Computed values

DFT (r2SCAN) run on Mg3Hg2ZnTe6 (Cm), on the lattice of Cd3Hg2ZnTe6 finished: electron effective mass = 0.12 m_e
GFN1-xTB (tight binding) run on TaW3SSe7 (P3m1), -1.5% uniaxial strain along [11-20], other dimensions held finished: calculated band gap = 0.00 eV
DFT (r2SCAN) run on MgAu5Ag2 (I4/mmm), -1.5% biaxial strain in the (100) plane finished: density of states within about 0.2 eV of the Fermi level = 0.275 states/eV per atom, energy relative to the unstrained cell = 2.294 meV/atom, mean in-plane stress, positive in tension = -1.509 GPa
WC run on Ti3Co2Cu (P-3m1) (remark: doubtful: it includes the strain energy of another functional's geometry) finished: formation energy = -0.29 eV/atom
PET-OMat-S+D3(BJ) (machine-learned potential) run on MgZn6S6Se (R3m) finished: lowest optical phonon at the zone centre (negative if imaginary) = 31.72 cm⁻¹
HSEsol run on Au4Hg3 (Immm) finished: density of states within about 0.2 eV of the Fermi level = 0.251 states/eV per atom
DFT (PBEsol) run on Cd2Zn3STe4 (R3m), +4.5% shear strain between [1-100] and [11-20] (remark: doubtful: the gap is so narrow that the bands may be crossed or inverted) finished: calculated band gap = 0.06 eV
DFT (PBEsol) run on KCrS2O8 (P-3) (remark: without LO-TO splitting) finished: highest zone-center phonon = 1221 cm-1